We ran r2SCAN on Sc₂TeSe (space group R3m) and found that its volume is 22.7 Å^3/atom. We ran r2SCAN+rVV10 on CdGeBi₂ (space group I4̄2d) and found that its net magnetization is 0.00 μB per atom. When Sr₃MnN₃ (space group P6₃/m) is calculated with r2SCAN, the maximum atomic magnetic moment μ_max is 1.29 μ_B, the μ_0M_s is 0.18 T, the absolute DOS spin polarization at EF is 99 % and the energy gain of the FM state over the most stable alternative spin configuration is 16 meV per magnetic atom. When USb₂O₆ (space group C2/m) is calculated with r2SCAN+rVV10, the shear modulus of elasticity is 39 GPa and the Young's modulus E is 93 GPa. When Co₂CuSnGe (space group Pmma) is calculated with r2SCAN+rVV10, the maximum atomic magnetic moment μ_max is 0.88 μ_B, the μ_0M_s is 0.18 T, the absolute DOS spin polarization at EF is 1 % and the energy gain of the FM state over the most stable alternative spin configuration is 4 meV per magnetic atom. When UCo2 (space group Fd-3m) is calculated with PBEsol, the Wulff-averaged surface energy is 2.462 J m⁻², the Wulff shape flatness is 1, the crystal elongation from the Wulff construction is 1, the sphericity of the Wulff shape is 0.98 and the formation energy of a 5 nm nanoparticle is 0.002 eV atom⁻¹. We ran r2SCAN on Rb₃AsS₄ (rubidium thioarsenate) (space group Pnma) and found that its volume is 31.4 Å^3/atom. When a (201)-oriented Sc₄AsTe₃ surface (space group Cmmm) is calculated with r2SCAN, the r2SCAN molecular adsorption energy of H₂ is -0.18 eV. When Mn₃TeO₆ (trimanganese tellurate) (space group R3̄) is calculated with HSE06, the theoretical direct band gap is 2.69 eV, the density is 5.33 g/cc and the formation energy with respect to competing phases is 17 meV per atom. In experiments on it, the density is 5.19 g/cm³ (Mg3TeO6 type, pycnometry). When NaAlMo2O8 (space group C2/c) is calculated with r2SCAN+rVV10, the formation energy per atom is -2.44 eV atom⁻¹. When Ti₂Nb₃Mo₄ (space group I4/mmm) is calculated with r2SCAN, the net magnetization is 0.00 μB per atom. We ran r2SCAN on K₂Ag₄In₃ (space group C2/m) and found that its volume is 29.4 Å^3/atom. When YAl₂N₃ (space group Cmc2₁) is calculated with r2SCAN, the density is 4.12 g/cc, the formation energy with respect to competing phases is 99 meV per atom and the cohesion energy is 5.92 eV atom⁻¹. We ran r2SCAN on GdTe₃ (gadolinium tritelluride) (space group Cmcm) and found that its net magnetization is 0.00 μB per atom. We ran r2SCAN on HfTi₅C₃ (space group C2/m) and found that its density is 6.11 g/cc, its formation energy with respect to competing phases is 55 meV per atom, its cohesion energy is 6.55 eV atom⁻¹ and its density of states at the Fermi energy is 0.60 per eV per atom. We ran r2SCAN+U on a (121)-oriented orthorhombic ErVO₃ surface (remark: with the H2O split) and found that its Ead of H₂O on a metal(loid) cation is -1.84 eV and its relative energy of adsorption ΔEad(H₂O) − ΔEad(NH₃) at a surface metal or metalloid ion is -0.45 eV.